First-principles data

## C$_{10}$H$_{22}$Br$_{2}$N$_{2}$ (C2/c, no. 15)
r2SCAN+rVV10 results
electron effective mass: 1.50 electron masses

## orthorhombic perovskite SrSnO$_{3}$ (Pnma, no. 62)
r²SCAN results
elastic constant (C11): 269 GPa
elastic constant (C12): 97.4 GPa
elastic constant (C13): 109 GPa
elastic constant (C22): 274 GPa
elastic constant (C23): 117 GPa
elastic constant (C33): 271 GPa